DFT results

Q: What does transition-state theory on rev-vdW-DF2//r2SCAN+rVV10 (no better than guessing on published processes) give for the initial uptake of tetrakis(dimethylamido)hafnium after the inhibitor bis(dimethylamino)dimethylsilane (100 Pa; a layer with a one-molecule gap in each cell wherever it stays) on pristine Pt(111) compared to a-HfO2 with a surface OH density of 6.7 per nm² (precursor at 10 Pa) (remark: this method missed its lab check on sticking probabilities; first steps on ideal surfaces, not a film's selectivity; one patch of a glass that a learned potential made; this approach missed its lab check on selectivity; uptake on HfO2 may be too high; uptake on Pt(111) may be too high)?
A: The log10 of the uptake rate on Pt(111) over that on HfO2 (150 °C) is 0.0, the log10 of the uptake rate on Pt(111) over that on HfO2 (250 °C) is 0.0 and the log10 of the uptake rate on Pt(111) over that on HfO2 (350 °C) is 0.3.